Task: estimate the MACE-MPA-0+D3(BJ) (machine-learned potential) result for AuCuRb2O4 (No. 38).
Answer: frequency of the lowest Γ-point optical mode (negative values denote imaginary frequencies) 58.47 cm^-1